Simulation summary

monoclinic zirconia [No. 14], Ge<sub>Zr</sub>-Si<sub>Zr</sub> pair, charge +1, spin 1/2, about C1 symmetry, nucleus: O with 3 Zr at 2.03 to 2.21 Å, 2.79 Å from the atom with the most spin
functional: PBEsol on HSE06 geometries
¹⁷O isotropic hyperfine coupling constant: -3.48 MHz
uniaxial hyperfine constant b of the oxygen-17 nucleus (A∥ = a + 2b): -6.17 MHz
C<sub>Q</sub>(¹⁷O): -0.52 MHz
Voronoi atomic spin population ρ: 0.039 electrons

monoclinic hafnium oxide, Ca<sub>Hf</sub>-Cu<sub>i</sub> pair, charge 0, spin 1/2, about C1 symmetry, nucleus: O with 1 Cu at 1.90 Å, 2 Hf at 2.05 to 2.13 Å and 1 Ca at 2.32 Å, 1.9 Å from the atom with the most spin
functional: PBEsol on HSE06 geometries
¹⁷O isotropic hyperfine coupling constant: -27.9 MHz
uniaxial hyperfine constant b of the oxygen-17 nucleus (A∥ = a + 2b): -18.5 MHz
C<sub>Q</sub>(¹⁷O): -4.09 MHz
Voronoi atomic spin population ρ: 0.113 electrons